Computed values

With DLPNO-CCSD(T)/CBS//B3LYP-D4 plus ωB97M-V/SMD solvation with no outer waters, we obtain for the reaction [As(OH)$_3$] + C$_6$H$_6$O$_2$ ⇌ [As(C$_6$H$_4$O$_2$)(OH)] + 2 H$_2$O in aqueous solution (ligand, in any protonation state: catecholate) (remark: not checked against measurements, and ωB97M-V/SMD's mean absolute error on binding constants is 8.1 log units) a log10 of the equilibrium constant at 25 °C of 2.3.
With rev-vdW-DF2, we obtain for the band of the torsion of BH2 bonded to Si (one mode per cell) at the reacting site after the step BH3(g) → BH2* + H* (at the two atoms of one dimer (bare Si and bare Si)) on clean, 2×1-reconstructed (001) face of silicon (lateral cell size 2.4 nm²) (remark: the product may have lower forms) a harmonic wavenumber of 469 cm-1.
Calculations on an O atom (bonded to 1 Si at 1.67 Å and 2 Hf at 2.11 to 2.28 Å; bonded to the added Si; 2.0 Å into the monoclinic HfO2(010) from the electrode's outer plane) at Si on Ti's site (0.4 Å outside the electrode's outer plane) in a stack of TiN(001)/m-HfO$_2$(010)/TiN(001) (+3.7 O/nm²) with r²SCAN ΔSCF (remark: atoms' shifts narrowly missed their lab check; one small model of the interface) yield a core-level O 1s binding-energy shift (relative to the same atom without the defect) of 1.09 eV.
With a collision-limit estimate on CCSD(T)//PBE0-D3(BJ), we obtain for the gas-phase reaction Pt(PF3)3 → Pt(PF3)2 + PF3 (remark: not checked against measurements) a log10 of an upper bound on the high-pressure rate constant in s⁻¹ (200 °C) of 5.4, a log10 of an upper bound on the high-pressure rate constant in s⁻¹ (300 °C) of 7.7 and a log10 of an upper bound on the high-pressure rate constant in s⁻¹ (400 °C) of 9.3.
Calculations on SiH3(NiPr2) adsorbed on TiN(111), with a full layer of NH in the places of the next N (coverage 1.08 per nm², intact) with rev-vdW-DF2 (remark: not checked against measurements; an idealized termination) yield an adsorption energy (negative if bound) of -0.55 eV.
Calculations on the reaction O-H* + Si3H8 → O-SiH(SiH3)2* + H2 on SiOCH model surface of methylated a-SiO$_2$ (2.8 Si-CH$_3$/nm², 1.4 OH/nm²) (in-plane cell area 1.45 nm², pressure of the gas 10 Pa) with transition-state theory on HSE06-D3(BJ)//r²SCAN+rVV10 (remark: r2SCAN+rVV10 missed its lab check on sticking probabilities; one patch of a glass that a learned potential made; the slab may have a lower form) yield a Arrhenius activation energy of the reaction from the adsorbed state (250 °C) of 1.53 eV, a log10 of the rate constant of the reaction from the adsorbed state in s⁻¹ (250 °C) of -2.8, a log10 of the reverse rate constant in s⁻¹ (250 °C) of -9.6 and a log10 of the reaction probability per collision (250 °C) of -14.1.
Calculations on tetragonal (P42/nmc) HfO2 with Y on 12.5% of the cation sites and compensating vacancies on 3.12% of the O sites, with the dopants filling adjacent cation planes in turn, normal to the polar phase's a axis (no applied stress or strain, modeled with a Hf$_{28}$Y$_4$O$_{62}$ cell) with r²SCAN (remark: the same calculation in r2SCAN+rVV10 missed its lab check; the tetragonal cell is distorted, and is tetragonal only on average) yield an energy relative to the polar Pca21 phase of -15.8 meV per formula unit.
Calculations on interstitial N (1.0 Å outside the electrode's outer plane; nearest its centre are N at 0.0 Å, N at 1.3 Å and Al at 1.9 Å) in a stack of amorphous Al$_2$O$_3$ film with TiN(001) top and bottom electrodes and 5.2 × 10¹⁴ cm⁻² of extra oxygen with PBEsol on r²SCAN geometries (remark: atoms' shifts narrowly missed their lab check; one small model of the interface; the stack has a lower, rebuilt form; includes a wider rearrangement of the stack; atoms move off their sites) yield an initial-state Ti 2p binding-energy shift caused by the defect (one atom 3.2 Å from the defect's centre) of 0.02 eV, an initial-state Al 2p binding-energy shift caused by the defect (one atom 3.2 Å from the defect's centre) of -0.16 eV, an initial-state Ti 2p binding-energy shift caused by the defect (one atom 3.4 Å from the defect's centre) of 0.40 eV and an initial-state N 1s binding-energy shift caused by the defect (one atom 3.4 Å from the defect's centre) of -0.11 eV.
With r²SCAN+rVV10, we obtain for polar Pca2₁ Hf$_{0.5}$Zr$_{0.5}$O$_2$ containing Mg on 6.25% of cation sites together with compensating O-site vacancies on 3.12% of O sites (biaxially strained (+2%) (001) film, one Hf$_{15}$Zr$_{15}$Mg$_2$O$_{62}$ special quasi-random supercell, monodomain state, direction 1 the long axis and direction 3 the polar axis, with P measured from fluorite) (remark: not checked against measurements) a piezoelectric constant e33 of -1.40 C/m², a piezoelectric constant e31 of -1.97 C/m², a piezoelectric constant e32 of -1.44 C/m², a piezoelectric constant e15 of -0.26 C/m² and a piezoelectric constant e24 of 0.54 C/m².
Calculations on the reaction Ni(Cp)* → Ni(cyclo[CCHCHCHCH])* + H* on Al/Ni-terminated NiAl(110) with r²SCAN+rVV10//rev-vdW-DF2 (remark: this method puts whole depositions too far uphill) yield a reaction energy (each species adsorbed separately) of 1.07 eV.
Calculations on a neutral Ge atom on Si's site in clean Si(001)-2×1, strained by +3.0% in its plane (2.51 nm² cell) with r²SCAN+rVV10 yield a mean length of the Ge atom's bonds to the host (in the top atomic layer) of 2.48 Å, a mean length of the Ge atom's bonds to the host (in the second atomic layer) of 2.44 Å, a mean length of the Ge atom's bonds to the host (in the third atomic layer (between the dimer rows)) of 2.46 Å, a mean length of the Ge atom's bonds to the host (in the third atomic layer (under a dimer row)) of 2.43 Å, a mean length of the Ge atom's bonds to the host (in the fourth atomic layer (between the dimer rows)) of 2.45 Å and a mean length of the Ge atom's bonds to the host (in the fourth atomic layer (under a dimer row)) of 2.40 Å.
Calculations on tricarbonyl(1,3-cyclohexadiene)ruthenium adsorbed on a full inhibitor layer of (dimethylamino)trimethylsilane (bound by SiMe3(NMe2) → SiC5H14N* + ½ H2; 1.9 per nm²), less one molecule per cell, on bare Ru(0001) (1.57 nm² cell, gas at 10 Pa) with transition-state theory on optB88-vdW//r²SCAN+rVV10 (remark: not checked against measurements; the inhibitors move aside, over an unknown barrier; with estimated vibrations) yield a log10 of the equilibrium fractional coverage by the intact molecule, ignoring reactions (250 °C) of 0.0.
Calculations on SiO$_2$/Si(001) interface with a nearby oxygen vacancy (distance to interface 2 = 5.4 Å, in a-SiO$_2$, Si coordination number 2) with HISS (remark: one site in one model; shallow levels aren't counted) yield a stable charge across the gap of Si of 0.00 e.
Calculations on the reaction HF + Ge(OH)$_2$(GeH$_3$)$_2$ → GeH$_4$ + GeF(OH)$_2$(GeH$_3$) in aqueous solution (un-ionized molecules at 1 M in pure water, without explicit solvation) with PBE0-D3(BJ)/SMD//B3LYP-D4 (remark: checked against only a few measurements; the continuum hydrates HF too weakly) yield a Gibbs energy of reaction at 25 °C of -43.6 kJ/mol.
With HSE, we obtain for CoPdP (P4/nmm) (r2SCAN structure) a product ρλ of resistivity and mean free path (constant mean free path, along a) of 37.1 ×10⁻¹⁶ Ω m², a product ρλ of resistivity and mean free path (constant mean free path, along c) of 32.8 ×10⁻¹⁶ Ω m² and a product ρλ of resistivity and mean free path (constant mean free path, from the conductivity's mean over directions) of 35.5 ×10⁻¹⁶ Ω m².
Calculations on the Ge$_\text{N}$ defect in α-gallium mononitride (charge 0, spin 1/2, about C1 symmetry, nucleus: Ga with 4 N at 1.93 to 1.95 Å, 4.94 Å from the atom with the most spin) with PBEsol on HSE06 geometries (remark: the isotropic part lacks core polarization) yield an isotropic ⁶⁹Ga hyperfine coupling a of 32.4 MHz and an axial ⁶⁹Ga hyperfine coupling b (A∥ = a + 2b) of 3.27 MHz.
With HSE, we obtain for ruthenium atom replacing platinum in a free-standing 1T-PtS$_2$ monolayer (remark: such sites, shapes and spins missed their lab check) a net spin moment (charge -1) of 1 μB, a distance from the Ru atom to its nearest neighbour, S (charge -1) of 2.39 Å, a Bader charge of the Ru atom (charge -1) of 0.86 e, a net spin moment (charge -2) of 0.0 μB, a distance from the Ru atom to its nearest neighbour, S (charge -2) of 2.37 Å and a Bader charge of the Ru atom (charge -2) of 0.68 e.
With r²SCAN, we obtain for an In atom (bonded to 5 O and 1 H; to 6 O without the defect; 2.15 Å from the defect) at an O vacancy holding two H (charge 0; as two H on metals; the missing O was bonded to 2 In, 1 Ga and 1 Zn; nearest metals Ga at 1.7 Å, Zn at 2.1 Å, In at 2.5 Å, In at 2.8 Å and Ga at 2.9 Å) in amorphous InGaZnO4 of low density (5.53 g/cm³) (remark: such values missed their lab check, which had only other elements; a learned potential made the glass) a quadrupole coupling C_Q of ¹¹⁵In of 142 MHz and a field-gradient asymmetry η of 0.65.
Calculations on a tetragonal P4mm KNbO$_3$(001) slab between two TiC(001) contacts held at the same potential (17 cation planes thick, ending in NbO2, rock-salt TiC strained to fit the film, abrupt single-domain model, at the interface that the polarization points toward) with r²SCAN+rVV10 (remark: not checked against measurements; the electrode is strained by up to 8.1%) yield an areal density of contacts from the film's Nb to the electrode's Ti of 25.4 per nm², a shortest length of contacts from the film's Nb to the electrode's Ti of 3.00 Å and a mean length of contacts from the film's Nb to the electrode's Ti of 3.00 Å.
Calculations on the reaction Hf(OtBu)4 → C16H35HfO4* + H* (by C-H scission; Hf(OtBu)4 = tetrakis(tert-butoxo)hafnium) at a full inhibitor layer of butanal (bound by butanal → C4H7O* + ½ H2; 4.0 per nm²), less one molecule per cell, on bare W(110) slab (lateral cell area: 1.48 nm²) with optB88-vdW//r²SCAN+rVV10 (remark: not checked against measurements) yield a transition-state energy (relative to the separated reactants) of -0.30 eV, an activation barrier (from the adsorbed state) of 1.15 eV, a shift of the transition-state energy by the inhibitor (inhibited less uninhibited surface, each at its best site) of 2.06 eV and a reaction energy (from the separated reactants to the adsorbed products) of -1.13 eV.
Calculations on solid Sn(C9H18NO)(hmds) (C9H18NO has SMILES CC(C)(C)N=C([O-])C(C)(C)C) (molecular crystal, SG P21/c, 4 f.u./primitive cell) with rev-vdW-DF2 (remark: this method missed its lab check on differences between like compounds; this functional's sublimation energies depend on the pseudopotentials) yield a static sublimation energy (no vibrations) of 122.1 kJ/mol, a sublimation enthalpy at 298 K (estimated as the static energy minus 2RT) of 117.2 kJ/mol, an energy to separate the crystal into unrelaxed molecules of 129.7 kJ/mol and an energy change of a free molecule on relaxing from its shape in the crystal of -7.5 kJ/mol.
With transition-state theory on rev-vdW-DF2//r²SCAN+rVV10, we obtain for the reaction MoCl5 → MoCl4* + Cl* (dissociative adsorption) on uncovered Cu(110) surface (1.08 nm² slab cell) (remark: r2SCAN+rVV10 missed its lab check on barriers) a log10 of the rate constant of crossing the barrier in s⁻¹ (from the adsorbed state, 100 °C) of 10.2, a log10 of the rate constant of crossing the barrier in s⁻¹ (from the adsorbed state, 200 °C) of 10.8, a log10 of the rate constant of crossing the barrier in s⁻¹ (from the adsorbed state, 300 °C) of 11.2 and a log10 of the rate constant of crossing the barrier in s⁻¹ (from the adsorbed state, 400 °C) of 11.4.
Calculations on the removal of one surface atom as ZrF4(g) on rearranged form of fluorinated monoclinic ZrO2(-111), with F, after adsorbing 3.0 HF per nm² (1.33 nm² cell) with RPBE//r²SCAN+rVV10 (remark: not checked against measurements; a rebuilt layer, which a real surface needn't reach; an upper bound) yield a removal energy (at the easiest site found, with any ligands taken from the surface) of 0.29 eV.
With r²SCAN, we obtain for wurtzite-type AlN with neodymium substituted on 4.17% of the cation sites (single-domain, fully relaxed Al$_{46}$Nd$_2$N$_{48}$ supercell, one special quasi-random structure) (remark: not checked against measurements) an elastic constant C11 of 374 GPa, an elastic constant C12 of 135 GPa, an elastic constant C13 of 107 GPa, an elastic constant C33 of 360 GPa and an elastic constant C44 of 111 GPa.
Calculations on Al(C2H5)2(MeCp) adsorbed on Al/Sc-terminated Al3Sc(111) with r²SCAN+rVV10//rev-vdW-DF2 (remark: the same calculation in rev-vdW-DF2 missed its lab check on binding energies) yield a harmonic free energy of adsorption at 10 Pa (200 °C) of -0.21 eV, a harmonic free energy of adsorption at 10 Pa (300 °C) of 0.09 eV and a harmonic free energy of adsorption at 10 Pa (400 °C) of 0.39 eV.
With ωB97M-V/SMD//B3LYP-D4, we obtain for the aqueous oxidation of the Ga-As bond of Ga(OH)2(H2O)-AsH2 (a cluster model of GaAs) by H2O2 (1 further explicit water, etchant at 1 mol/L, multistep oxidation) (remark: this method missed its lab check; the change with temperature is unreliable; B3LYP-D4 and ωB97M-V disagree, so the saddle may be misplaced; probably too high, as this functional overestimates saddles with a long O-O bond; the metal has fewer neighbors than in many solids, so may react far more easily than its film; the metal may hold too few waters; ωB97M-V's barriers on metals are below measured ones) a Gibbs energy barrier at 80 °C (largest rise from the reactants or any minimum reached first) of 126.8 kJ/mol and a log10 of the Eyring rate per bond in s⁻¹ (80 °C, 1 mol/L of etchant) of -5.9.
Calculations on an O atom (bonded to 1 In, 1 Ga and 2 Zn; 3.71 Å from the defect) at interstitial H (charge +1; as a hydroxyl; nearest metals Zn at 2.4 Å, Zn at 2.6 Å, In at 2.7 Å, In at 2.7 Å and In at 2.8 Å) in amorphous In-Ga-Zn oxide (In:Ga:Zn = 2:2:1) with r²SCAN (remark: such values missed their lab check; a learned potential made the glass) yield a quadrupole coupling C_Q of ¹⁷O of -3.14 MHz and a field-gradient asymmetry η of 0.70.
Calculations on the reaction Al(CH3)(Cp)* → Al(Cp)* + CH3* on Al/Co-terminated CoAl(110) with RPBE//rev-vdW-DF2 (remark: this method puts whole depositions too far uphill) yield a reaction energy (each species adsorbed separately) of -0.19 eV.
With r²SCAN, we obtain for Si substituting for Ti at the coincidence interface of C54 TiSi2(001) with Si-terminated 3C-SiC(111) (substituting for Ti 1.1 Å from the interface plane, one antisite atom per 0.59 nm², matched at 3:7 surface cells, rotated by 10.7°, SiC strained by 1.6% and 1%, with a the shortest axis and c the longest) (remark: not checked against measurements; an idealized interface, with no sites tried inside the SiC; the antisite atom relaxes over 1 Å off that site) a segregation energy from a substitutional site in bulk TiSi2 (negative if bound) of -2.53 eV.
Calculations on the gas-phase dissociative ionization e⁻ + TaCl4(NHMe) → TaCl4⁺ + NHMe + 2 e⁻ with B2GP-PLYP-D3(BJ)//ωB97X-D3(BJ) (remark: not checked against measurements) yield a thermochemical threshold energy at 0 K of 10.63 eV.
Calculations on the gas-phase reaction Zn(nPr)Cl → ZnHCl + propene with transition-state theory on CCSD(T)//PBE0-D3(BJ) (remark: not checked against measurements) yield a log10 of the high-pressure rate constant in s⁻¹ (200 °C) of -10.0, a log10 of the high-pressure rate constant in s⁻¹ (300 °C) of -5.9 and a log10 of the high-pressure rate constant in s⁻¹ (400 °C) of -3.0.
With a collision-limit estimate on ωB97M-V//PBE0-D3(BJ), we obtain for the gas-phase reaction Ga(iPr-amd)3 → Ga(iPr-amd)2 + iPr-amd (iPr-amd: N,N'-diisopropylacetamidinato) (remark: not checked against measurements) a log10 of an upper bound on the high-pressure rate constant in s⁻¹ (200 °C) of -18.1, a log10 of an upper bound on the high-pressure rate constant in s⁻¹ (300 °C) of -11.0 and a log10 of an upper bound on the high-pressure rate constant in s⁻¹ (400 °C) of -6.1.